1. BrH2Lu (R-3m): MACE-MPA-0+D3(BJ) (machine-learned potential) atomic volume 14.6 A^3/atom
2. InNaS (Cmcm): PET-MAD-S 1.6 (machine-learned potential) (remark: without LO-TO splitting) highest-frequency Γ mode without LO–TO splitting 274 cm⁻¹